compound  space group  functional  remark  formation energy [eV/atom]
LaSi$_{8}$Zr$_{7}$  Cm  TM  doubtful: it includes the strain energy of another functional's geometry  -0.98